When Cu$_6$ZnGe$_2$ (space group #189) is calculated with DFT (r2SCAN), the ratio of the second-greatest to the greatest of the three principal plasma energies is 1, the share of sunlight that a flat surface absorbs is 27 %, the transmittance of daylight through a film 10 nm thick is 22 %, the plasmonic quality −ε1/ε2 at 633 nm is 0.58, the reflectance at 633 nm is 65 % and the contrast of the reflectance between polarisations at 633 nm is 24 points.